Calculated properties

Within transition-state theory on HSE06-D3(BJ)//r2SCAN+rVV10 with a CCSD(T) cluster correction, the reaction O-SnMe3* + NH3 → O-SnMe2(NH2)* + CH4 (co-reactant's ligand exchange; following O-H* + SnMe4 → O-SnMe3* + CH4; the grafted Sn is bonded to one O of the surface) on α-cristobalite SiO2(101) with 4.9 single silanols per nm² (1.63 nm² cell) (remark: r2SCAN+rVV10 missed its lab check on barriers; a higher saddle may lie on the way) is found to have a log10 of the rate of crossing the barrier in s⁻¹ (from the gas at 1 Torr, per free site, 100 °C) of -15.2, a log10 of the rate of crossing the barrier in s⁻¹ (from the gas at 1 Torr, per free site, 200 °C) of -11.7, a log10 of the rate of crossing the barrier in s⁻¹ (from the gas at 1 Torr, per free site, 300 °C) of -9.3, a log10 of the rate of crossing the barrier in s⁻¹ (from the gas at 1 Torr, per free site, 400 °C) of -7.7, a log10 of the rate constant of crossing the barrier in s⁻¹ (from the adsorbed state, 100 °C) of -12.5 and a log10 of the rate constant of crossing the barrier in s⁻¹ (from the adsorbed state, 200 °C) of -7.4.